Simulation summary

[LAK on r2SCAN geometries] amorphous indium gallium zinc oxide with an atomic ratio of In:Ga:Zn = 5:1:6, In atom (bonded to 5 O at 2.08 to 2.33 Å), quenched structure 5, no defects (remark: such values missed their lab check, which had only other elements; a learned potential made the glass): ¹¹⁵In quadrupolar coupling constant C_Q = 303 MHz
[ωB97M-V/C-PCM//B3LYP-D4] reaction in water of the HF2⁻ anion with the silicon nitride model compound Si(OH)3-NH2 to break the Si–N bond, 1 extra explicit water, etchant concentration 1 mol dm⁻³, secondary associative pathway (the lowest path found is another) (remark: this method missed its lab check; with so few waters the barrier may be far off; ωB97M-V's Si-N barriers are far below those from measured etch rates): free energy of activation ΔG_act (25 °C, max. rise from reactants or any prior minimum) = 57.5 kJ mol⁻¹
[r2SCAN] O atom in an interstitial position near the boundary between orthorhombic HfO2(100) and amorphous SiO2, depth of 4.8 Å in amorphous SiO2 from interface 1, 2 Si neighbor(s) in charge state 0, 2 Si neighbor(s) in charge state -2 (remark: one site in one model; the defect moves or rebonds away from this site; its depth differs with its charge; the same calculation in HSE06 missed its lab check): E(0/-2) − E_v, orthorhombic HfO2 = 1.98 eV
[PBEsol on HSE06 geometries] wurtzite AlN (P63mc), C on N's site next to Hf on Al's site, charge -1, spin 1/2, about Cs symmetry, nucleus: Al with 4 N at 1.85 to 1.90 Å, 5.32 Å from the atom with the most spin, mean of 2 alike (remark: the sign means little, as η is near 1): ²⁷Al C_Q = 2.78 MHz
[r2SCAN+rVV10] polar orthorhombic (Pca21) HfO2 with Sr on 6.25% of the cation sites and Ta on 12.5% of the cation sites, stress-free, one quasi-random Hf26Ta4Sr2O64 cell, uniform polarization reversal with oxygen crossing the cation planes, through Pbcm (remark: this method missed its lab check; real films switch at far lower fields): intrinsic coercive field from max. dE/dP along the path, forward switching = 19.2 MV/cm, E_c,int from the path's maximum slope, backward direction = 15.5 MV/cm
[HSE06 on r2SCAN geometries] amorphous In-Ga-Zn oxide (In:Ga:Zn = 3:2:1), O atom (bonded to 2 Ga and 1 Zn; 3.59 Å from the defect) at an O vacancy (charge 0; the missing O was bonded to 2 In, 1 Ga and 1 Zn; nearest metals In at 1.7 Å, Ga at 1.8 Å, Zn at 2.2 Å, In at 2.4 Å and In at 3.4 Å) (remark: such values missed their lab check; a learned potential made the glass): electric quadrupole coupling constant C_Q of the O-17 nucleus = 5.73 MHz
[DD-PBE0 on HSE06 geometries] β-Ga2O3 (C2/m, no. 12), pair made of calcium substituting for gallium and titanium substituting for gallium, charge +1, spin 1/2, on the Ga site with 6 O at a mean 2.00 Å and the Ga site with 6 O at a mean 2.00 Å, about C1 symmetry, nucleus: O with 2 Ga at 1.91 to 2.07 Å and 1 Ca at 2.30 Å, with the most spin: Fermi contact hyperfine coupling a_iso of ¹⁷O = -56.4 MHz, uniaxial hyperfine constant b of the oxygen-17 nucleus (A∥ = a + 2b) = -128 MHz, quadrupolar coupling constant χ of oxygen-17 = -14.4 MHz, N↑ − N↓ in the atom's Voronoi cell = 0.862 electrons
[PBE0-D3(BJ) on r2SCAN+rVV10 geometries] Y2O3 in non-crystalline form, one Ar atom, at one cell's bottleneck, in a ring of 5 Y and 5 O atoms, centred 1.91 Å from the nearest atom of the undisturbed glass, closest contact Ar to O 2.38 Å (remark: not checked against measurements; a learned potential made the glass; bonds of the glass change): E_a for permeation (highest transition state on the easiest route through the glass vs. the free gas) = 2.94 eV, diffusion activation energy E_D (maximum along the most favourable pathway through the glass, measured from the most stable site) = 2.48 eV
[r2SCAN ΔSCF] amorphous SiO2 between Mo(110) electrodes with 1.8 more O per nm², added C atom (bonded to 1 Si at 1.84 Å and 3 Mo at 2.09 to 2.20 Å; 1.4 Å outside the electrode's outer plane) at C on O's site (1.4 Å outside the electrode's outer plane) in a stack (remark: atoms' shifts narrowly missed their lab check; one small model of the interface; the stack has a lower, rebuilt form; the oxide's binding energies are probably too high): C 1s XPS peak position in binding energy (E_F = 0, calibrated to one measured peak) = 282.31 eV
[r2SCAN] diamond cubic Si, pair made of a substitutional tin impurity and a substitutional zinc impurity, N↑ − N↓ equivalent to 0 μB at q = 0 and 1 μB at q = -1 (remark: this method missed its lab check): transition level ε(0/1−) measured from the VBM = 0.27 eV, transition level ε(0/1−) measured down from the CBM = 0.50 eV
[HSE06] monoclinic ZrO2 (P21/c, no. 14), pair made of silicon substituting for zirconium and a missing oxygen atom, charge -1, spin 1/2, on the O site with 3 Zr at a mean 2.09 Å, about C1 symmetry, nucleus: O with 1 Si at 1.69 Å and 2 Zr at 2.10 to 2.22 Å, 1.69 Å from the atom with the most spin: Fermi contact hyperfine coupling a_iso of ¹⁷O = -27.3 MHz, uniaxial hyperfine constant b of the oxygen-17 nucleus (A∥ = a + 2b) = -6.11 MHz, quadrupolar coupling constant χ of oxygen-17 = -2.95 MHz, asymmetry parameter η = 0.69, N↑ − N↓ in the atom's Voronoi cell = 0.038 electrons, integrated s spin density inside the atomic PAW sphere = 0.003 electrons
[PBEsol] B1-phase GaN with Be occupying 4.17% and Hf occupying 4.17% of cation sites, no applied stress, one SQS realization with cell contents Ga44Be2Hf2N48 (remark: the same calculation in r2SCAN+rVV10 missed its lab check): ΔE relative to wurtzite = 772.9 meV per formula unit
[transition-state theory on RPBE with r2SCAN+rVV10's prefactor] a single Mo adatom at a B step (with a triangular microfacet) of Os(0001) (remark: the same calculation in r2SCAN+rVV10 missed its lab check on barriers): per-path rate constant for interlayer hopping down the step at 25 °C = 13 s⁻¹, per-path rate constant for interlayer hopping down the step at 100 °C = 2600 s⁻¹, per-path rate constant for interlayer hopping down the step at 250 °C = 1.1e+06 s⁻¹, per-path rate constant for interlayer hopping down the step at 400 °C = 3.1e+07 s⁻¹
[DD-r2SCAN] tetragonal rutile SnO2, pair made of indium substituting for tin and indium substituting for tin, ground-state configuration in each charge state (remark: the supercell may bias an open shell's anisotropy; not checked against measurements): sensitivity of the defect formation energy to biaxial tensile strain in the (001) plane, charge state -1, electron chemical potential at the VBM = -154 meV/%, strain sensitivity of the defect formation energy under [100] uniaxial tensile stress, signed minimum over orientations (q = -1, Fermi level at VBM) = -32 meV/%, formation energy change per unit tensile strain under [100] uniaxial stress, highest value over orientations, q = -1, E_F at the valence band maximum = -29 meV/%
[BEEF-vdW on rev-vdW-DF2 geometries] bare Al(111) surface, ordered monolayer of the phosphonic acid C7H9O3P (R-PO(OH)2 → RPO3H* + ½ H2, R = benzyl), coverage 3.63 molecules nm⁻², 1 per surface cell (remark: this kind of calculation missed its lab check; such changes were mostly too negative; a thicker slab binds a little more weakly): work function change upon coating = -1.42 eV
[r2SCAN] amorphous indium gallium zinc oxide with an atomic ratio of In:Ga:Zn = 1:2:1, O atom (bonded to 1 In, 1 Ga and 1 Zn; 3.14 Å from the defect) at interstitial H (charge -1; as H on metal; nearest metals Ga at 1.6 Å, Zn at 2.2 Å, Zn at 2.6 Å, Ga at 3.1 Å and Ga at 3.2 Å) (remark: such values missed their lab check; a learned potential made the glass; usually not the lowest form at this charge; includes a lasting rearrangement of the glass): electric quadrupole coupling constant C_Q of the O-17 nucleus = 5.43 MHz, electric field gradient asymmetry parameter = 0.47
[r2SCAN with HSE06 band edges] ordered In0.25Al0.75As (P-43m, no. 215), rhenium substituting for aluminum, alloy with ordered site occupancies, growth conditions best suited to forming the defect, μ_Re − μ_Re(elemental) = 0 eV, μ_Al − μ_Al(elemental) = -1.09 eV (remark: not checked against measurements): E_f(q = +3, E_F = E_VBM) = 2.21 eV, E_f(q = +2, E_F = E_VBM) = 1.70 eV, E_f(q = +1, E_F = E_VBM) = 2.03 eV, E_f(q = 0, E_F = E_VBM) = 2.84 eV, E_f(q = -1, E_F = E_VBM) = 4.64 eV, E_f(q = -2, E_F = E_VBM) = 7.11 eV
[harmonic transition-state theory on optB88-vdW//rev-vdW-DF2] the reaction SiH2Cl2* → SiHCl2* + H* on Si-terminated Mo3Si(110) precovered with 8.9 Cl per nm², 1.35 nm² cell (remark: the same calculation in rev-vdW-DF2 missed its lab check on clean surfaces' barriers; the barrier may be too low, as DFT didn't follow the whole path): log10 γ (reaction probability per gas-phase collision with the surface, no blocking by the layer, 300 °C) = -19.9
[r2SCAN+rVV10 on rescaled r2SCAN geometries] ZrSi2 (Cmcm, no. 63), interstitial carbon, ground-state site, C source: CH4, by-product: H2 (remark: not checked against measurements): solution energy without ZPE correction = 3.94 eV, ΔE_sol (with r2SCAN ZPE correction) = 3.39 eV
[harmonic transition-state theory on RPBE//rev-vdW-DF2] CH3CH2OH(ads) → CH3CHOH(ads) + H(ads) on Ru(0001) at a C2H5 precoverage of 4.9 nm⁻², cell cross-section 1.02 nm^2 (remark: the layer has a lower arrangement that the search missed; the barrier may be too high, as the path starts above the reactants' lowest state; the search may have missed a lower arrangement of the layer): log10 k_b (s⁻¹ per site, unit coverages) at 300 °C = 8.7, log10 γ (reaction probability per gas-phase collision with the surface, no blocking by the layer, 300 °C) = -20.3
[rev-vdW-DF2] elementary step HI* → H* + I* on F/Mo(110) (F precoverage 10.7 nm⁻²), cell cross-section 1.12 nm^2 (remark: this method missed its lab check on clean surfaces' barriers; the layer has a lower arrangement that the search missed; the layer rearranges into a higher form than its reference, and a lower one may exist; the saddle is mainly another motion than the bond's breaking; the clean surface's value is doubtful; the top lies below the separated reactants or products): coverage-induced shift of the transition-state energy from its clean-surface value, both relative to the gas phase = 0.27 eV
[r2SCAN+rVV10] a 5-atom Zn cluster on bare tetragonal W2N(001), of the β-Mo2N type, unreacted with the surface (remark: this method missed its lab check; the program warned about an electronic state; the slab's magnetism may be an artefact; the surface is metastable, as it has a lower form): energy difference between heaped or upright and flat-lying structures (former minus latter) = 1.80 eV
[RPBE] Ru substituting for Si at the coincidence interface of tetragonal WSi2(110) with Si-terminated 3C-SiC(111), Γ = 1/0.71 atoms/nm², 4:9 interface supercell, twisted by 0.2°, SiC lattice strained -1.7% and -2.5% (remark: the same calculation in r2SCAN missed its lab check; an idealized interface, with no sites tried inside the SiC): Rice-Wang embrittlement energy per solute atom, signed negative for embrittlers and positive for cohesion enhancers, solute ending up on the WSi2 fracture surface = -0.43 eV
[TASK on r2SCAN+rVV10 geometries] wurtzite-structured Al0.67Sc0.33N(0001) thin film with ruthenium (0001) top and bottom electrodes shorted together, 8 cation planes thick, ordered alloy with zigzag chains of the rarer cation, hcp Ru strained to fit the film, abrupt single-domain model, with 2/3 N added for each outermost cation at its top interface (remark: not checked against measurements): up-minus-down polarization difference in n-type SBH, averaged over both electrodes = -0.29 eV
[DLPNO-CCSD(T)/CBS//B3LYP-D4 plus ωB97M-V/SMD solvation] reaction SiF(SiH3)3 + HOCl → HCl + SiF(SiH3)2(OSiH3) in aqueous solution, 1 molar in pure water, molecules treated as undissociated, explicit solvent omitted (remark: checked against only a few measurements): reaction free energy at 25 °C = -436.2 kJ mol⁻¹
[RPBE] Zn at the Σ13 (510)[001] symmetric tilt grain boundary in fcc Cu, one solute atom per 0.98 nm² (remark: the same calculation in r2SCAN missed its lab check): solute binding energy at the most stable site relative to a substitutional site in bulk Cu, negative if bound = -0.20 eV
[transition-state theory with Eckart tunneling on PBE0-D3(BJ)//ωB97X-D3(BJ)] gas-phase ligand exchange via proton transfer VCl4 + (CH3)2NNH2 → V(CH3N(CH3)NH)Cl3 + HCl (remark: the same calculation in ωB97M-V missed its lab check on rates; overstated, as the saddle lies below the reactants): log₁₀ of the rate coefficient in cm³ molecule⁻¹ s⁻¹ at 100 °C in the high-pressure limit = -11.6, log₁₀ of the rate coefficient in cm³ molecule⁻¹ s⁻¹ at 200 °C in the high-pressure limit = -12.3, log₁₀ of the rate coefficient in cm³ molecule⁻¹ s⁻¹ at 300 °C in the high-pressure limit = -12.7, log₁₀ of the rate coefficient in cm³ molecule⁻¹ s⁻¹ at 400 °C in the high-pressure limit = -13.0
[rev-vdW-DF2] clean (101) facet of anatase-phase TiO2, ordered monolayer of the carboxylic acid C12H25NO2 (R-COOH → RCOO* + H*, R = 11-aminoundecyl, H* on a surface anion) (remark: not checked against measurements; a small difference, which magnifies errors): ΔE per added molecule (2.58 → 3.45 molecules/nm², ΔE < 0 favorable) = -2.3 eV, ΔE per added molecule (3.45 → 5.17 molecules/nm², ΔE < 0 favorable) = -2.1 eV
[r2SCAN on HSE06 geometries] C (Fd-3m), Ir on C's site, charge 0, spin 1/2, about C3v symmetry, nucleus: C with 4 C at 1.54 to 1.56 Å, 3.08 Å from the atom with the most spin, mean of 3 alike (remark: in a test radical the isotropic part was over 25% off the all-electron value): A_iso(¹³C) = 8.96 MHz, dipolar part of the ¹³C hyperfine interaction, (A∥ − A_iso)/2 = 0.61 MHz
[PBEsol] Ta (Im-3m, no. 229), random substitution of tantalum by zinc, c = 12.0/100 per lattice site: density ρ = 16.2 g/cc, volume change relative to the perfect crystal with the same number of lattice sites (uncertainty at least 0.5 percentage points) = -2.3 %
[PBE0-D3(BJ)//ωB97X-D3(BJ)] gaseous S(NEt2)2, name: bis(diethylamido)sulfur (remark: not checked against measurements; the ion is at best metastable): adiabatic electron affinity EA_ad (anion fragments into a weakly bound complex) = -0.31 eV, vertical detachment energy of the anion (weakly bound fragments) = 1.92 eV
[DD-PBE0 on HSE06 geometries] 4H-SiC, pair made of boron substituting for carbon and scandium substituting for silicon, 4H polytype, charge -1, spin 1/2, on the hexagonal site of C and the quasi-cubic site of Si, about Cs symmetry, nucleus: Si with 3 C at 1.88 to 1.89 Å and 1 B at 1.91 Å, 1.91 Å from the atom with the most spin: N↑ − N↓ in the atom's Voronoi cell = 0.022 electrons